Computed values

compound & space group & case & method & remark & result & observed \\
\hline
MoP4 & C2/c & (001) surface plane, 8.1 Å film & DFT (PBE) & doubtful: it includes the strain energy of another functional's geometry & specific surface energy 0.97 J/m^2 & - \\
diamond cubic Si & Fd-3m & - & GFN1-xTB (tight binding) & - & GH 47.08 GPa; Hill-averaged Young's modulus 119.0 GPa; C11 129.4 GPa; C12 61.35 GPa; C44 58.52 GPa; polycrystalline Poisson's ratio ν (Hill average) 0.264 & shear modulus = 64.1 GPa, Young's modulus = 160 GPa (diamond), C11 = 167.4 GPa (single crystal, 298 K), C12 = 65.23 GPa (single crystal, 298 K), C44 = 79.2 GPa (293 K), Poisson's ratio = 0.23 (substrate, approximate) \\
RhCo3 & P-6m2 & - & PET-OMat-S (machine-learned potential) & - & mean atomic volume 11.8 Å³ per atom & - \\
CdZnTe2 & R3m & (11-20) surface plane, 8.9 Å film & DFT-LDA & - & ionization potential 5.45 eV & - \\
GeSi5 & I-4m2 & Al replacing Si (site 2 of 3), 1 in 25 & RPBE & - & calculated widest DOS gap near the Fermi level EF 0.546 eV; calculated gap between the highest occupied and lowest unoccupied levels 0.000 eV & - \\
InAl2 & P-3m1 & (10-10) surface plane, 15.9 Å film & DFT (PBE) & - & E_vac − EF 3.86 eV & - \\
MgCdZn4O6 & P3m1 & neutral Zn vacancy (site 2 of 4), 36-atom cell & DFT (PBEsol) & doubtful: the moment doesn't fit the electron count, so bands are partly filled on this k-mesh & net μ_spin per cell 1.546 Bohr magnetons; largest local magnetic moment (spin contribution) 0.216 Bohr magnetons & - \\
NiCoSi4 & R-3m & neutral antisite Ni on the Co sublattice, 24-atom cell & DFT (PBE) & - & mean radial displacement of the defect's first coordination shell (positive outward) 0.028 Å; largest atomic shift in the host crystal 0.028 Å & - \\
SnSi3Ge4 & P1 & - & DFT (PBE) & - & a 4.071 Å; lattice constant b 7.051 Å; lattice constant c 13.48 Å & - \\
hexagonal GeO2 & - & (0001) surface plane, 7.7 Å film & DFT (PBE) & - & ionization potential 8.21 eV & - \\
MgZn2O3 & Cm & - & DFT (PBEsol) & - & mean atomic volume 11.8 Å³ per atom & - \\
HfZrO4 & I41/a & (110) surface plane, 5.4 Å film & DFT (PBE) & doubtful: it includes the strain energy of another functional's geometry & specific surface energy 1.63 J/m^2 & - \\